{"formula": "the reaction Co(cyclo[CCHCHCHCH])* → Co* + cyclo[CCHCHCHCH]* on Co/Si-terminated CoSi2(110)", "xc": "RPBE//rev-vdW-DF2", "remark": "this method puts whole depositions too far uphill", "energy change of the surface reaction, each species adsorbed on its own [eV]": -0.26}
{"formula": "bare zinc-blende ZnS(110)", "case": "surface Zn atom (bonded to 2 S, and to 2 Cl of the adsorbate; 0.3 Å below the adsorbate-free surface's top heavy atom) beside reacted SiCl4 (split into Cl3Si (on S and Zn) and Cl (on Zn)), coverage 0.82 per nm²", "xc": "PBEsol ΔSCF on r2SCAN+rVV10 geometries", "remark": "its lab check passed, but had no case like this; its calibration, in a metal, may not carry over; other products may be lower", "Zn 2p3/2 binding energy (referenced to the vacuum level of the adsorbate-free surface, calibrated to one measured line) [eV]": 1027.64}